Computed values

## Pt3CuAl2 in P3m1
LDA (VWN) results
calculated Eg: 0.00 eV

## orthorhombic vanadium chromium boride (VCr3B2) in Fmm2
GGA-PBEsol results
calculated Eg: 0.00 eV

## tetragonal beryllium zinc telluride (BeZnTe2) in P-4m2, -1.6% uniaxial strain along [110]
r²SCAN results
calculated Eg: 1.95 eV

## roquesite (copper indium sulfide)
HSE results
calculated Eg: 1.29 eV
experiment: band gap 1.53 eV (chalcopyrite, 300 K)